First-principles data

orthorhombic TaHfSi [Pnma, orthorhombic]; DFT-PBE; volume 18 Å³ per atom
frankdicksonite (barium fluoride); DFT-r2SCAN; lowest optical phonon at the zone centre (negative if imaginary) 184.6 cm⁻¹; mean electronic relative permittivity 2.270; long-wavelength refractive index (mean over directions) 1.506; birefringence (extraordinary less ordinary index) 0.000 [measured: electronic permittivity = 2.1, refractive index = 1.42 (at 10000 nm)]
cubic NiCu2Ag [F-43m, cubic]; EAM (force field); volume 14 Å³ per atom
trigonal MoTaHfC3 [P3m1, trigonal]; DFT-PBEsol; density of states within about 0.2 eV of the Fermi level 0.396 states/eV per atom
orthorhombic Cu8SbAs3 [Amm2, orthorhombic], biaxially strained by +0.5% in the (010) plane; DFT-PBE; density of states within about 0.4 eV of the Fermi level 0.332 states/eV per atom; energy relative to the unstrained cell 0.351 meV/atom; mean in-plane stress, positive in tension 0.740 GPa
orthorhombic AlIn3N4 [Pmm2, orthorhombic]; DFT-PBEsol; density 6.303 g/cm³; mean distance to the nearest neighbour 2.024 Å; lattice constant a 3.400 Å; lattice constant b 6.863 Å; lattice constant c 4.826 Å; mean distance from the N site to its 4 nearest neighbours 2.096 Å
ZrMoS4 [P-6m2], +0.75% uniaxial strain along [11-20]; GFN1-xTB (tight binding); energy relative to the unstrained cell 0.344 meV/atom; uniaxial stress, positive in tension 0.749 GPa
hexagonal NbTaCN [P63mc, hexagonal], biaxially strained by +1.6% in the (0001) plane; vdW-DF-C09; density of states within about 0.2 eV of the Fermi level 0.307 states/eV per atom; energy relative to the unstrained cell 9.935 meV/atom; mean in-plane stress, positive in tension 8.723 GPa